Simulation summary

monoclinic BaO6SrTeZn [Cm] | r2SCAN+D4 | average ε∞: 4.090 | directionally averaged long-wavelength refractive index: 2.022
rhombohedral AuF6Y [R-3] | WC (remark: doubtful: it relaxed to a cell whose proportions differ from the given one's by over 8%) | mean atomic volume: 15.9 Å^3/atom
triclinic ordered Cs0.5K0.5SbS0.5TeSe0.5 [P1] | AK13 | hole conductivity effective mass (directional harmonic mean): 4.062 m_0
hexagonal AsPdY [P63mc] | PET-OMAD-S (machine-learned potential) (remark: without LO-TO splitting) | maximum zone-center phonon frequency (no LO-TO splitting): 230 cm⁻¹
tetragonal CaRhSi5 [P4/mmm], using the CaRhAl5 cell parameters | hybrid DFT (HSE06) | near-Fermi-level density of states (DOS, window half-width ≈ 0.2 eV): 0.200 states/eV per atom
TiAu3 [Fmmm] | DFT (r2SCAN) | mean atomic volume: 17.0 Å^3/atom
CuV2O4 [Fd-3m] | DFT (PBEsol) (remark: not the ground state) | lowest Γ-point phonon frequency excluding acoustic modes (imaginary reported as negative): -97.62 cm⁻¹
GaBAsSb [P3m1] | BLYP+SOC | computed E_gap: 0.00 eV
orthorhombic GePdSr2 [Amm2], using the Ba2PdGe cell parameters | SCAN+rVV10 | near-Fermi-level density of states (DOS, window half-width ≈ 0.2 eV): 0.545 states/eV per atom | mean Fermi velocity ⟨vF⟩: 3.920 10⁵ m/s
cubic F6HgIn2Mn [Fm-3m] | OFR2 (remark: doubtful: it includes the strain energy of another functional's geometry) | formation energy per atom: -1.81 eV per atom
cubic CaF6K2Zn [Fm-3m] | DFT (r2SCAN) | density: 3.280 g/cc | mean nearest-neighbour (NN) spacing: 2.232 Å | length of lattice vector a: 8.447 Å | mean K-site bond distance (CN = 12): 2.988 Å
tetragonal GeSi3TaW [P4mm] | r2SCAN+SOC | near-Fermi-level density of states (DOS, window half-width ≈ 0.2 eV): 0.208 states/eV per atom
MgAgAl4 [C2/m], +1.6% biaxial strain in the (001) plane | vdW-DF | near-Fermi-level density of states (DOS, window half-width ≈ 0.2 eV): 0.390 states/eV per atom | average in-plane stress (σxx + σyy)/2 (tensile > 0): 0.682 GPa
rhombohedral BaBiBrSr [R-3m] | r2SCAN+D4 | formation energy per atom: -1.73 eV per atom
cubic Ag2AlTi [Fm-3m] | DFT (r2SCAN) | mean atomic volume: 16.4 Å^3/atom
Na3LuF6 [R3] | DFT (r2SCAN) | mean atomic volume: 14.1 Å^3/atom
hexagonal STi2 [P63/mmc] | optB88-vdW (remark: without LO-TO splitting) | maximum zone-center phonon frequency (no LO-TO splitting): 351 cm⁻¹
Ti2Ta2Ru [I4/mmm] | DFT (r2SCAN) | formation energy per atom: -0.28 eV per atom
ZnInGaSnN4 [Pm] | DFT (r2SCAN) | formation energy per atom: -0.16 eV per atom
tetragonal Pt3Re [I4/mmm] | DFT (PBEsol) (remark: without LO-TO splitting) | maximum zone-center phonon frequency (no LO-TO splitting): 190 cm⁻¹
rhombohedral AgCoNi2 [R-3m] | DFT (PBEsol) | magnetization M: 0.71 μB per atom
kesterite Cu2ZnGeS4 [I-4], +3% biaxial strain in the (100) plane, other dimensions held | r2SCAN+rVV10 | computed E_gap: 0.79 eV [lab value: unstrained Cu2ZnGeS4 (kesterite, I-4): band gap = 1.85 eV (direct)]
Na2HgSnCl6 [R3] | hybrid DFT (HSE06) | mean atomic volume: 27.1 Å^3/atom
CInTi2 MAX phase | r2SCAN+SOC | mean atomic volume: 15.0 Å^3/atom